DFT results

C2(ads) → 2 C(ads) on CoSi(100) (Co/Si termination); r2SCAN+rVV10//rev-vdW-DF2 (remark: not checked against measurements; the surface itself rearranges; the slab's lower magnetic state isn't used); ΔE_r (each adsorbed species calculated separately) 1.43 eV
gas-phase dissociation InMe2(OtBu) → InMe(OtBu) + CH3; ωB97M-V//ωB97X-D3(BJ) (remark: not checked against measurements); bond dissociation energy at 0 K 2.67 eV
gas-phase reaction BMe2(NHtBu) → BMe2 + NHtBu; a collision-limit estimate on ωB97M-V//PBE0-D3(BJ) (remark: not checked against measurements); log10(k∞,max/s⁻¹) at 200 °C -39.4; log10(k∞,max/s⁻¹) at 300 °C -29.0; log10(k∞,max/s⁻¹) at 400 °C -21.6
a-In–Ga–Zn–O with cation ratio In:Ga:Zn = 2:3:1, In atom (bonded to 5 O; to 6 O without the defect; 2.50 Å from the defect) at an O vacancy holding one H (charge +1; as H on metal; the missing O was bonded to 2 In, 1 Ga and 1 Zn; nearest metals Ga at 1.8 Å, In at 2.1 Å, Zn at 2.5 Å, In at 2.5 Å and In at 3.6 Å); DFT-r2SCAN (remark: not checked against measurements; a learned potential made the glass; without the cell's charged background, about 0.2 eV higher per unit of positive charge; with the core hole its sign may differ); initial-state contribution to the In 1s binding energy shift from the average over In atoms in the defect-free film 0.19 eV; In 1s binding energy shift in the initial-state approximation, relative to the same atom without the defect 0.30 eV
sp²-bonded a-BN with one extra Ga atom, mean of per-cell minimum-energy sites; r2SCAN+rVV10 on r2SCAN geometries (remark: not checked against measurements; the glass is a bond-switching model; charge or spin leaves the guest in some cells; an electronic state is unsure; a charge between them is left out, as it didn't stay on the guest; inside a band); (+3/+1) charge transition level above the VBM -0.77 eV
CN* dissociation to C* and N* on the Ni/Si termination of NiSi(111); optB88-vdW//rev-vdW-DF2 (remark: the same calculation in rev-vdW-DF2 missed its lab check); activation energy from the adsorbed reactant 1.37 eV
Ga-site-doped GaAs (F-43m) with 6.9×10²⁰ Sn atoms per cm³ (3.12% of that sublattice), neutral dopants on a regular lattice, r2SCAN cell of the dopant-free crystal, SOC off; HSE06 on r2SCAN geometries (remark: this method missed its lab check); theoretical E_g(charged) − E_g(neutral) for the undoped host with as many extra electrons in jellium -0.016 eV
regular Zn-O bond near the a-HfO₂/a-InGaZn₄O₇ interface, 0.2 Å into the amorphous HfO2 from interface 1, total charge 0, reaction: among the atoms of Zn-O + H2O, a step that breaks O-Hf and O-H and forms Ga-O, Zn-O, Zn-O, O-Hf and O-H; r2SCAN + harmonic transition-state theory (remark: one path at one site in one model; a more direct path may be much lower; only H's modes are counted; no tunnelling; not checked against measurements); forward H/D kinetic isotope effect at 125 °C 2.3; forward H/D kinetic isotope effect at 400 °C 1.7
SiH₃OC(CH₃)(CHC(CH₃)(O))* → SiH₂OC(CH₃)(CHC(CH₃)(O))* + H* on Mo(321); rev-vdW-DF2 (remark: it probably has a faster way to split); stretched Si-H bond length in the TS geometry (bond breaking) 1.80 Å; magnitude of the TS imaginary frequency with the slab atoms held fixed 283 cm^-1; Q_ads^TS (Bader, net) -2.07 e; change in forward activation energy on including zero-point energy -0.12 eV
bare Si0.5Ge0.5(100), with buckled dimers (p(2×2)), surface Ge atom (bonded to 3 Si; level with the surface's top heavy atom); HSE06 ΔSCF on r2SCAN+rVV10 geometries (remark: one random arrangement of the alloy; a 3p hole stands in for the 3d one); vacuum-referenced Ge 3d5/2 core-level binding energy calibrated against one experimental peak 33.39 eV; binding energy offset of the germanium 3d5/2 photoemission peak from the substrate's own peak -0.55 eV
beta-Si₃N₄, defect pair of a missing nitrogen atom and an interstitial hydrogen atom, charge +1, spin 1/2, on the N site with 3 Si at a mean 1.73 Å, about Cs symmetry, nucleus: N with 3 Si at 1.71 to 1.74 Å, 3.8 Å from the atom with the most spin, mean of 2 alike; DD-PBE0 on HSE06 geometries (remark: this charge is never the stable one); ¹⁴N isotropic hyperfine coupling constant 7.80 MHz; dipolar hyperfine coupling T of ¹⁴N (A∥ = A_iso + 2T) 1.29 MHz; ¹⁴N quadrupole coupling constant e²qQ/h -2.22 MHz; spin density integrated over the atom's Voronoi cell 0.023 electrons
removal of one neutral fluorine atom from gaseous TiF(OH)⁻ to leave Ti(OH)⁻; ωB97M-V//ωB97X-D3(BJ) (remark: not checked against measurements); dissociation energy at 0 K 6.53 eV